Calculated properties

Within scalar-relativistic r²SCAN, a two-atom system of uncharged Al and Sc in free space (interaction energy as a fraction of the bare internuclear repulsion, lowest state identified) (remark: not checked against measurements) is found to have a screening function (0.45 Å apart) of 0.0983, a screening function (0.5 Å apart) of 0.0806, a screening function (0.6 Å apart) of 0.0569, a screening function (0.7 Å apart) of 0.0427, a screening function (0.8 Å apart) of 0.0335 and a screening function (0.9 Å apart) of 0.0257.
a two-atom system of uncharged Nb and Cd in free space (interaction energy as a fraction of the bare internuclear repulsion, lowest state identified) was studied in scalar-relativistic r²SCAN (remark: not checked against measurements), where its screening function (0.3 Å apart) equals 0.122, its screening function (0.35 Å apart) equals 0.0978, its screening function (0.4 Å apart) equals 0.0771, its screening function (0.45 Å apart) equals 0.0615, its screening function (0.5 Å apart) equals 0.0502 and its screening function (0.6 Å apart) equals 0.0347.
an isolated pair of neutral Ni and Tc atoms (lowest electronic state found, the interaction energy over the bare nuclei's repulsion) was studied in scalar-relativistic r²SCAN (remark: not checked against measurements; r2SCAN's free Tc atom has a configuration that isn't the lowest in CCSD(T)), where its screening function (0.9 Å apart) equals 0.00939, its screening function (1 Å apart) equals 0.00626, its screening function (1.1 Å apart) equals 0.00413, its screening function (1.2 Å apart) equals 0.00268, its screening function (1.3 Å apart) equals 0.00170 and its screening function (1.4 Å apart) equals 0.00103.
a two-atom system of uncharged Ge and Br in free space (interaction energy as a fraction of the bare internuclear repulsion, lowest state identified) was studied in scalar-relativistic r²SCAN (remark: not checked against measurements), where its screening function (0.6 Å apart) equals 0.0377, its screening function (0.7 Å apart) equals 0.0246, its screening function (0.8 Å apart) equals 0.0162, its screening function (0.9 Å apart) equals 0.0110, its screening function (1 Å apart) equals 0.00774 and its screening function (1.1 Å apart) equals 0.00551.
a two-atom system of uncharged Be and Fe in free space (interaction energy as a fraction of the bare internuclear repulsion, lowest state identified) was studied in scalar-relativistic r²SCAN (remark: not checked against measurements), where its screening function (1.4 Å apart) equals 0.00181, its screening function (1.5 Å apart) equals 0.000830, its screening function (1.6 Å apart) equals 0.000115, its screening function (1.8 Å apart) equals -0.00117 and its screening function (2 Å apart) equals -0.00179.
Within scalar-relativistic r²SCAN, a two-atom system of uncharged B and Hf in free space (interaction energy as a fraction of the bare internuclear repulsion, lowest state identified) (remark: not checked against measurements; lacks spin-orbit coupling, which matters here) is found to have a screening function (0.7 Å apart) of 0.0248, a screening function (0.8 Å apart) of 0.0168, a screening function (0.9 Å apart) of 0.0112, a screening function (1 Å apart) of 0.00738, a screening function (1.1 Å apart) of 0.00485 and a screening function (1.2 Å apart) of 0.00313.
Within scalar-relativistic r²SCAN, an isolated pair of neutral Na and Br atoms (lowest electronic state found, the interaction energy over the bare nuclei's repulsion) (remark: not checked against measurements) is found to have a screening function (1.1 Å apart) of 0.00867, a screening function (1.2 Å apart) of 0.00651, a screening function (1.3 Å apart) of 0.00486, a screening function (1.4 Å apart) of 0.00352, a screening function (1.5 Å apart) of 0.00238 and a screening function (1.6 Å apart) of 0.00143.
Within scalar-relativistic r²SCAN, a two-atom system of uncharged Sc and Lu in free space (interaction energy as a fraction of the bare internuclear repulsion, lowest state identified) (remark: not checked against measurements) is found to have a screening function (0.7 Å apart) of 0.0195, a screening function (0.8 Å apart) of 0.0132, a screening function (0.9 Å apart) of 0.00893, a screening function (1 Å apart) of 0.00614, a screening function (1.1 Å apart) of 0.00429 and a screening function (1.2 Å apart) of 0.00301.
a two-atom system of uncharged Mg and Pd in free space (interaction energy as a fraction of the bare internuclear repulsion, lowest state identified) was studied in scalar-relativistic r²SCAN (remark: not checked against measurements), where its screening function (1.1 Å apart) equals 0.00808, its screening function (1.2 Å apart) equals 0.00547, its screening function (1.3 Å apart) equals 0.00364, its screening function (1.4 Å apart) equals 0.00237, its screening function (1.5 Å apart) equals 0.00148 and its screening function (1.6 Å apart) equals 0.000850.
Within scalar-relativistic r²SCAN, a two-atom system of uncharged Mg and Zr in free space (interaction energy as a fraction of the bare internuclear repulsion, lowest state identified) (remark: not checked against measurements; r2SCAN's free Zr atom has a configuration that isn't the lowest in CCSD(T)) is found to have a screening function (0.9 Å apart) of 0.0183, a screening function (1 Å apart) of 0.0141, a screening function (1.1 Å apart) of 0.0106, a screening function (1.2 Å apart) of 0.00789, a screening function (1.3 Å apart) of 0.00583 and a screening function (1.4 Å apart) of 0.00434.
Within scalar-relativistic r²SCAN, an isolated pair of neutral Cl and Te atoms (lowest electronic state found, the interaction energy over the bare nuclei's repulsion) (remark: not checked against measurements) is found to have a screening function (2 Å apart) of -0.000243 and a screening function (2.2 Å apart) of -0.000467.
Within scalar-relativistic r²SCAN, a two-atom system of uncharged Fe and Ni in free space (interaction energy as a fraction of the bare internuclear repulsion, lowest state identified) (remark: not checked against measurements) is found to have a screening function (1.2 Å apart) of 0.00260, a screening function (1.3 Å apart) of 0.00160, a screening function (1.4 Å apart) of 0.000905, a screening function (1.5 Å apart) of 0.000429, a screening function (1.6 Å apart) of 0.000106 and a screening function (1.8 Å apart) of -0.000245.
an isolated pair of neutral Al and Bi atoms (lowest electronic state found, the interaction energy over the bare nuclei's repulsion) was studied in scalar-relativistic r²SCAN (remark: not checked against measurements; lacks spin-orbit coupling, which matters here), where its screening function (1 Å apart) equals 0.00880, its screening function (1.1 Å apart) equals 0.00627, its screening function (1.2 Å apart) equals 0.00452, its screening function (1.3 Å apart) equals 0.00327, its screening function (1.4 Å apart) equals 0.00236 and its screening function (1.5 Å apart) equals 0.00168.
Within scalar-relativistic r²SCAN, a two-atom system of uncharged C and Cd in free space (interaction energy as a fraction of the bare internuclear repulsion, lowest state identified) (remark: not checked against measurements) is found to have a screening function (0.15 Å apart) of 0.343, a screening function (0.2 Å apart) of 0.269, a screening function (0.25 Å apart) of 0.211, a screening function (0.3 Å apart) of 0.166, a screening function (0.35 Å apart) of 0.132 and a screening function (0.4 Å apart) of 0.108.
Within scalar-relativistic r²SCAN, a two-atom system of uncharged P and As in free space (interaction energy as a fraction of the bare internuclear repulsion, lowest state identified) (remark: not checked against measurements) is found to have a screening function (0.2 Å apart) of 0.263, a screening function (0.25 Å apart) of 0.204, a screening function (0.3 Å apart) of 0.159, a screening function (0.35 Å apart) of 0.125, a screening function (0.4 Å apart) of 0.101 and a screening function (0.45 Å apart) of 0.0834.
an isolated pair of neutral N and Ti atoms (lowest electronic state found, the interaction energy over the bare nuclei's repulsion) was studied in scalar-relativistic r²SCAN (remark: not checked against measurements; r2SCAN's free Ti atom has a configuration that isn't the lowest in CCSD(T)), where its screening function (0.7 Å apart) equals 0.0361, its screening function (0.8 Å apart) equals 0.0222, its screening function (0.9 Å apart) equals 0.0132, its screening function (1 Å apart) equals 0.00722, its screening function (1.1 Å apart) equals 0.00326 and its screening function (1.2 Å apart) equals 0.000522.